First-principles data

Crystal & Symmetry & Case & Theory & Remark & Isotropic ⁹¹Zr HFCC [MHz] \\
\hline
ordered Hf$_{0.5}$Zr$_{0.5}$O$_{2}$ & Pc & substitutional Ta impurity at the Hf site next to a substitutional Mg impurity at the Hf site, polar orthorhombic phase, Hf and Zr in alternate (001) planes, charge 0, spin 1/2, about C1 symmetry, nucleus: Zr with 7 O at 2.02 to 2.28 Å, 2.28 Å from the atom with the most spin & DD-PBE0 on HSE06 geometries & the isotropic part is numerically unsure by about 3 MHz; the isotropic part lacks core polarization & 9.20 \\
m-ZrO$_{2}$ & - & H interstitial next to a substitutional La impurity at the Zr site, charge -1, spin 1/2, about C1 symmetry, nucleus: Zr with 7 O at 2.06 to 2.28 Å, 3.58 Å from the atom with the most spin & r²SCAN on HSE06 geometries & hardly checked against measurements for such a metal; this charge is never the stable one; much of the isotropic part may be the PAW potential's error; the isotropic part is numerically unsure by about 3 MHz; the orbital term is left out, and may be large; the isotropic part lacks core polarization; in a test radical the isotropic part was over 25% off the all-electron value & -7.29 \\